Computed values

freestanding rutile-type TiO2 (P42/mnm) nanosheet with (001) faces and a thickness of 10 cation layers, 2×2 slab, both faces treated alike, 2 × (2 N substituting 3 O) per face, per 84 Å² cell by r2SCAN+rVV10 (remark: not checked against measurements) => σ_surf along the 9.17 Å cell vector (tension-positive convention) -0.08 N/m, surface stress σs perpendicular to the 9.17 Å cell vector (negative if compressive) 1.84 N/m, absolute off-diagonal component of the surface stress tensor, with one axis along the 9.17 Å cell edge 0.92 N/m